Calculated properties

[RPBE//r2SCAN+rVV10] bare NiSi(010), in the setting Pnma, whose b is the shortest axis, etch step NF3(g) → F (on 1 Si) + NF2 (on 1 Si) (NF3 breaking its N-F bond), 1.13 nm² cell (remark: not checked against measurements; the surface is metastable, as it has a lower form): adsorption energy before reaction (negative if bound) = 0.28 eV, reaction energy (from the separated reactants to the product) = -3.62 eV
[r2SCAN+rVV10] BCl3 on the (101) surface of α-cristobalite SiO2 carrying 4.9 Si–CH3 groups per nm², intact molecule, surface coverage 0.61 nm^-2 (remark: not checked against measurements): adsorption energy (negative if bound) = -0.25 eV